First-principles data

Y₃In₂Al₃N₈ [Cm] was studied in GGA-PBE, where its calculated band gap equals 1.23 eV.
Within LDA, PbSrHf2O6 [P4/mmm] is found to have a calculated band gap of 3.00 eV.
The (110) surface of Mg4ZnO5 [I4/m] (18.9 Å film) was studied in GGA-PBE, where its calculated band gap equals 2.48 eV.
The (100) surface of KAg2AsO4 [I-42m] (11.8 Å film) was studied in GGA-PBEsol, where its calculated band gap equals 0.45 eV.